Hf2W2C3 (space group No. 12) | r2SCAN | ε_2 at 0.5 eV excluding the intraband (Drude) term: 54 | ε_2 at 0.75 eV excluding the intraband (Drude) term: 31 | ε_2 at 1 eV excluding the intraband (Drude) term: 23 | ε_2 at 1.25 eV excluding the intraband (Drude) term: 20 | ε_2 at 1.5 eV excluding the intraband (Drude) term: 17 | ε_2 at 2 eV excluding the intraband (Drude) term: 13
Sc4RuAu3 (space group No. 123) | r2SCAN | ε_2 at 0.5 eV excluding the intraband (Drude) term: 56 | ε_2 at 0.75 eV excluding the intraband (Drude) term: 20 | ε_2 at 1 eV excluding the intraband (Drude) term: 14 | ε_2 at 1.25 eV excluding the intraband (Drude) term: 19 | ε_2 at 1.5 eV excluding the intraband (Drude) term: 12 | ε_2 at 2 eV excluding the intraband (Drude) term: 9.7